DFT results

HfIr3(111) on a NaScO2(0001) substrate; r²SCAN+rVV10 with HSE06 band edges (remark: this method failed a lab check: a barrier's change between two metals on one substrate); Schottky barrier height for electrons: 4.98 eV; Schottky barrier height for holes: 0.805 eV
GaSb(100)/Ni2Si interface; r²SCAN; γ_int: 1.18 J m⁻²